## a-InGaO (In:Ga = 1:2), O atom (bonded to 1 In and 2 Ga at 1.89 to 2.11 Å), pristine, quenched model 1
r²SCAN with semicore states results
remark: such values missed their lab check; a learned potential made the glass
¹⁷O QCC (C_Q): 4.56 MHz

## a-InZnO (In:Zn = 5:1), O atom (bonded to 1 In and 3 Zn; 3.64 Å from the defect) at interstitial H (charge +1; as a hydroxyl; nearest metals Zn at 2.6 Å, In at 2.7 Å, Zn at 2.8 Å, In at 2.9 Å and In at 3.2 Å)
DFT-r2SCAN results
remark: such values missed their lab check; a learned potential made the glass
¹⁷O QCC (C_Q): -2.69 MHz
EFG tensor asymmetry: 0.58

## amorphous In-Ga-Zn oxide (In:Ga:Zn = 4:1:1), O atom (bonded to 4 In; 2.75 Å from the defect) at an O vacancy holding one H (charge -1; as H on metal; the missing O was bonded to 4 In; nearest metals In at 1.8 Å, In at 2.0 Å, In at 2.6 Å, In at 2.8 Å and In at 3.4 Å)
DFT-r2SCAN results
remark: such values missed their lab check; a learned potential made the glass; it may ionize in a larger cell; metals trap two of the electrons, and in HSE06 such forms are almost never as stable as charge +1
¹⁷O QCC (C_Q): -1.71 MHz
EFG tensor asymmetry: 0.02

## amorphous InGaZnO4 quenched at 3 K/ps, O atom (bonded to 1 In, 1 Ga and 1 Zn; to 2 In, 1 Ga and 1 Zn without the defect; 3.58 Å from the defect) at an O vacancy (charge +2; the missing O was bonded to 1 In, 1 Ga and 1 Zn; nearest metals Zn at 2.3 Å, Zn at 2.8 Å, Ga at 3.0 Å, Ga at 3.0 Å and In at 3.2 Å)
DFT-r2SCAN results
remark: such values missed their lab check; a learned potential made the glass
¹⁷O QCC (C_Q): 3.65 MHz
EFG tensor asymmetry: 0.25

## amorphous In-Ga-Zn oxide (In:Ga:Zn = 10:1:1), O atom (bonded to 2 In and 1 Ga; 3.60 Å from the defect) at interstitial H (charge +1; as a hydroxyl; nearest metals Zn at 2.4 Å, In at 2.6 Å, Ga at 2.6 Å, In at 2.7 Å and In at 2.8 Å)
LAK on r²SCAN geometries results
remark: such values missed their lab check; a learned potential made the glass
¹⁷O QCC (C_Q): 2.39 MHz

## a-InZnO (In:Zn = 1:5), O atom (bonded to 2 In and 2 Zn; 3.68 Å from the defect) at an O vacancy (charge 0; the missing O was bonded to 1 In and 3 Zn; nearest metals Zn at 1.7 Å, Zn at 1.8 Å, Zn at 2.1 Å, In at 2.2 Å and Zn at 2.9 Å)
DFT-r2SCAN results
remark: such values missed their lab check; a learned potential made the glass; it may ionize in a larger cell
¹⁷O QCC (C_Q): -3.15 MHz
EFG tensor asymmetry: 0.65

## In-Ga-Zn oxide (amorphous, 2:2:1 metal atomic ratio), O atom (bonded to 1 In, 1 Ga and 1 Zn; 3.95 Å from the defect) at interstitial H (charge -1; as H on metal; nearest metals Ga at 1.8 Å, In at 1.9 Å, Ga at 2.8 Å, In at 3.1 Å and In at 3.3 Å)
DFT-r2SCAN results
remark: such values missed their lab check; a learned potential made the glass; usually not the lowest form at this charge
¹⁷O QCC (C_Q): 4.22 MHz
EFG tensor asymmetry: 0.62

## In-Ga-Zn oxide (amorphous, 1:1:2 metal atomic ratio), O atom (bonded to 3 In and 1 Zn at 2.01 to 2.19 Å), pristine, quenched model 3
r²SCAN with semicore states results
remark: such values missed their lab check; a learned potential made the glass
¹⁷O QCC (C_Q): -1.46 MHz

## amorphous In-Ga-Zn oxide (In:Ga:Zn = 2:1:1), O atom (bonded to 2 In and 2 Zn; 3.73 Å from the defect) at an O vacancy (charge 0; the missing O was bonded to 1 In, 1 Ga and 1 Zn; nearest metals Ga at 1.5 Å, In at 1.7 Å, Zn at 2.0 Å, Ga at 3.1 Å and Zn at 3.5 Å)
HSE06 on r²SCAN geometries results
remark: such values missed their lab check; a learned potential made the glass
¹⁷O QCC (C_Q): 2.62 MHz

## In-Ga-Zn oxide (amorphous, 1:3:2 metal atomic ratio), O atom (bonded to 1 In, 2 Ga and 1 Zn at 1.92 to 2.17 Å), pristine, quenched model 4
r²SCAN with semicore states results
remark: such values missed their lab check; a learned potential made the glass
¹⁷O QCC (C_Q): -3.92 MHz

## In-Ga-Zn oxide (amorphous, 3:1:1 metal atomic ratio), O atom (bonded to 4 In at 2.12 to 2.27 Å), pristine, quenched model 1
LAK on r²SCAN geometries results
remark: such values missed their lab check; a learned potential made the glass
¹⁷O QCC (C_Q): 1.99 MHz

## a-InZnO (In:Zn = 1:3), O atom (bonded to 1 In and 3 Zn; 2.70 Å from the defect) at an O vacancy holding two H (charge +2; as one H on metal and a hydroxyl; the missing O was bonded to 3 In and 1 Zn; nearest metals Zn at 2.1 Å, In at 2.1 Å, In at 2.2 Å, In at 2.7 Å and Zn at 2.8 Å)
HSE06 on r²SCAN geometries results
remark: such values missed their lab check; a learned potential made the glass
¹⁷O QCC (C_Q): 2.73 MHz

## In-Ga-Zn oxide (amorphous, 1:2:1 metal atomic ratio), O atom (bonded to 1 In, 1 Ga and 1 Zn at 1.87 to 2.20 Å), pristine, quenched model 1
r²SCAN with semicore states results
remark: such values missed their lab check; a learned potential made the glass
¹⁷O QCC (C_Q): 4.53 MHz

## In-Ga-Zn oxide (amorphous, 1:4:1 metal atomic ratio), O atom (bonded to 1 In and 2 Ga; 2.63 Å from the defect) at an O vacancy holding one H (charge -1; as H on metal; the missing O was bonded to 1 In and 2 Ga; nearest metals Ga at 1.7 Å, In at 1.8 Å, Ga at 2.3 Å, Ga at 3.2 Å and Ga at 3.3 Å)
LAK on r²SCAN geometries results
remark: such values missed their lab check; a learned potential made the glass; metals trap two of the electrons, and in HSE06 such forms are almost never as stable as charge +1
¹⁷O QCC (C_Q): 4.06 MHz

## In-Ga-Zn oxide (amorphous, 1:3:6 metal atomic ratio), O atom (neighbours Ga at 1.85 Å (which has 3 O), Zn at 1.99 Å (4 O), In at 2.17 Å (5 O); 2.41 Å from the defect) at an O vacancy (charge 0; the missing O was bonded to 1 In, 2 Ga and 1 Zn; nearest metals Ga at 1.7 Å, Ga at 1.7 Å, Zn at 1.8 Å, In at 2.7 Å and Ga at 3.2 Å)
LAK on r²SCAN geometries results
remark: such values missed their lab check; a learned potential made the glass
¹⁷O QCC (C_Q): 4.30 MHz
EFG tensor asymmetry: 0.77

## a-InZnO (In:Zn = 1:2), O atom (bonded to 1 In and 3 Zn; 3.71 Å from the defect) at interstitial H (charge -1; as a hydroxyl; nearest metals Zn at 2.4 Å, In at 2.4 Å, In at 2.8 Å, Zn at 3.0 Å and In at 3.0 Å)
LAK on r²SCAN geometries results
remark: such values missed their lab check; a learned potential made the glass; it may ionize in a larger cell; metals trap two of the electrons, and in HSE06 such forms are almost never as stable as charge +1
¹⁷O QCC (C_Q): 2.60 MHz

## amorphous Ga-Zn oxide (Ga:Zn = 2:1), O atom (bonded to 1 Ga and 2 Zn; 3.16 Å from the defect) at an O vacancy holding one H (charge +1; as H on metal; the missing O was bonded to 3 Ga; nearest metals Ga at 1.8 Å, Ga at 2.0 Å, Ga at 2.3 Å, Zn at 3.2 Å and Ga at 3.3 Å)
LAK on r²SCAN geometries results
remark: such values missed their lab check; a learned potential made the glass
¹⁷O QCC (C_Q): -3.91 MHz

## In-Ga-Zn oxide (amorphous, 5:1:6 metal atomic ratio), O atom (bonded to 1 In and 2 Zn; to 1 In and 3 Zn without the defect; 2.29 Å from the defect) at interstitial H (charge -1; as a hydroxyl; nearest metals Zn at 2.4 Å, Zn at 2.5 Å, In at 2.5 Å, Zn at 2.5 Å and In at 2.9 Å)
HSE06 on r²SCAN geometries results
remark: such values missed their lab check; a learned potential made the glass; metals trap two of the electrons, and in HSE06 such forms are almost never as stable as charge +1; includes a lasting rearrangement of the glass
¹⁷O QCC (C_Q): 3.64 MHz

## In-Ga-Zn oxide (amorphous, 2:3:1 metal atomic ratio), O atom (bonded to 2 In and 1 Zn; 3.98 Å from the defect) at interstitial H (charge -1; as a hydroxyl; nearest metals Zn at 2.5 Å, Ga at 2.6 Å, In at 2.8 Å, In at 2.9 Å and In at 3.0 Å)
LAK on r²SCAN geometries results
remark: such values missed their lab check; a learned potential made the glass; metals trap two of the electrons, and in HSE06 such forms are almost never as stable as charge +1; includes a lasting rearrangement of the glass
¹⁷O QCC (C_Q): 4.10 MHz

## In-Ga-Zn oxide (amorphous, 3:2:1 metal atomic ratio), O atom (bonded to 2 In and 1 Zn; 3.80 Å from the defect) at an O vacancy holding two H (charge +2; as one H on metal and a hydroxyl; the missing O was bonded to 2 In and 1 Zn; nearest metals In at 1.9 Å, Zn at 2.3 Å, In at 2.6 Å, Ga at 2.9 Å and Ga at 3.3 Å)
LAK on r²SCAN geometries results
remark: such values missed their lab check; a learned potential made the glass
¹⁷O QCC (C_Q): 5.80 MHz

## amorphous Ga-Zn oxide (Ga:Zn = 1:2), O atom (bonded to 4 Zn; 3.96 Å from the defect) at interstitial H (charge +1; as a hydroxyl; nearest metals Zn at 2.5 Å, Zn at 2.5 Å, Zn at 2.7 Å, Zn at 2.9 Å and Zn at 3.2 Å)
HSE06 on r²SCAN geometries results
remark: such values missed their lab check; a learned potential made the glass; includes a lasting rearrangement of the glass
¹⁷O QCC (C_Q): 2.27 MHz

## In-Ga-Zn oxide (amorphous, 1:1:4 metal atomic ratio), O atom (of a hydroxyl; neighbours Zn at 1.98 Å (which has 4 O), In at 2.06 Å (5 O); H at 0.985 Å; 0.99 Å from the defect) at interstitial H (charge +1; as a hydroxyl; nearest metals Zn at 2.3 Å, Ga at 2.5 Å, Zn at 2.5 Å, In at 2.6 Å and Zn at 2.9 Å)
HSE06 on r²SCAN geometries results
remark: such values missed their lab check; a learned potential made the glass; includes a lasting rearrangement of the glass; the sign means little, as η is near 1
¹⁷O QCC (C_Q): -4.93 MHz
EFG tensor asymmetry: 0.94

## In-Ga-Zn oxide (amorphous, 5:1:3 metal atomic ratio), O atom (bonded to 2 In and 1 Ga; 2.76 Å from the defect) at interstitial H (charge +1; as a hydroxyl; nearest metals Zn at 2.2 Å, Ga at 2.5 Å, In at 2.7 Å, In at 2.7 Å and In at 2.7 Å)
HSE06 on r²SCAN geometries results
remark: such values missed their lab check; a learned potential made the glass; the structure isn't a minimum in HSE06
¹⁷O QCC (C_Q): 5.70 MHz

## a-InZnO (In:Zn = 2:1), O atom (bonded to 3 In and 1 Zn; 3.89 Å from the defect) at interstitial H (charge -1; as H on metal; nearest metals Zn at 1.7 Å, In at 2.0 Å, Zn at 2.7 Å, In at 2.8 Å and In at 3.2 Å)
DFT-r2SCAN results
remark: such values missed their lab check; a learned potential made the glass; usually not the lowest form at this charge
¹⁷O QCC (C_Q): 3.18 MHz
EFG tensor asymmetry: 0.36